Simulation summary

At the DFT (LDA) level, the (110) surface of tetragonal InAl5 (space group P4/mmm, tetragonal) (6.3 Å thick film) shows a vacuum work function of 4.56 eV.

At the r²SCAN+SOC level, the Sb_Ta defect (next to 13 Ta and 1 Te) in a sheet of Ta5Te2 (on 1 of 20 sublattice sites) (remark: doubtful) shows a vacuum work function of 4.05 eV.

At the DFT-r2SCAN level, the (11-20) surface of rhombohedral Mn3Fe2Co2 (space group R3m, rhombohedral) (6.0 Å thick film) (remark: doubtful) shows a vacuum work function of 4.06 eV.

According to DFT-HSE06, the (001) surface of β-OsP4 (space group P-1, triclinic) (4.7 Å thick film) has a vacuum work function of 5.03 eV.

At the DFT-r2SCAN level, the (110) surface of tetragonal MgRh2Al (space group P4/mmm, tetragonal) (6.4 Å thick film) shows a vacuum work function of 4.46 eV.

At the DFT (LDA) level, the (11-20) surface of rhombohedral MgSc4PdCu2 (space group R-3m, rhombohedral) (9.3 Å thick film) shows a vacuum work function of 3.11 eV.

At the N12-SX level, a (0001) film of Ga2PAs (about 13 Å thick) shows a vacuum work function of 3.95 eV.

At the DFT-HSE06 level, the (100) surface of orthorhombic TaNbNi (space group Fddd, orthorhombic) (6.3 Å thick film) shows a vacuum work function of 4.31 eV.

According to DFT-HSE06, the (100) surface of orthorhombic TaAlB (space group Cmcm, orthorhombic) (6.6 Å thick film) has a vacuum work function of 4.56 eV.

According to DFT-PBEsol, the (110) surface of tetragonal Ir4Rh5Ni (space group P4/mmm, tetragonal) (5.7 Å thick film) has a vacuum work function of 5.24 eV.

According to DFT-r2SCAN, the (0001) surface of hexagonal La3Co3Sb (space group P63/m, hexagonal) (10.6 Å thick film) (remark: doubtful) has a vacuum work function of 2.81 eV.

According to DFT-PBEsol, the (11-20) surface of rhombohedral LaY4Al2 (space group R-3m, rhombohedral) (8.0 Å thick film) has a vacuum work function of 3.40 eV.

According to r²SCAN+rVV10, a two-dimensional structure of tetragonal TiNbSe (space group P4/nmm, tetragonal) (layer number N = 1) has a vacuum work function of 4.43 eV.

According to v2-sregTM, the (10-10) surface of trigonal V2W (space group P-3m1, trigonal) (7.3 Å thick film) has a vacuum work function of 4.01 eV.

According to WC, the (0001) surface of Ni3Au2In2 (space group R-3m) (20.0 Å film) has a vacuum work function of 4.45 eV.

According to DFT-HSE06, the (110) surface of monoclinic Mg4Pt2Ga3 (space group C2/m, monoclinic) (8.1 Å thick film) has a vacuum work function of 3.67 eV.